Calculated properties

With MACE-MPA-0 (machine-learned potential), we obtain for rhombohedral LaLuSbTe in R3m an atomic volume of 31 A^3/atom.